* CmO2 in #225, point defect Cl_O, 1 in 16: TM (remark: doubtful) mean density of states in a window of roughly ±0.4 eV centred on E_F 0.603 states/eV per atom, spin polarization P close to the Fermi level 100 %
* Ca2Sc2AlSe6 in C2/m: r2SCAN meta-GGA mean density of states in a window of roughly ±0.4 eV centred on E_F 0.353 states/eV per atom, arithmetic mean of the Voigt and Reuss shear moduli 35.48 GPa, Young's modulus (Voigt–Reuss–Hill average) 86.49 GPa, excess enthalpy over a mechanical mixture of C2/m Ca2Sc3Se6 and C2/m Ca2Al3Se6 4.825 meV per atom, Hill-averaged Poisson ratio 0.219, v_L (polycrystal) 4.849 km/s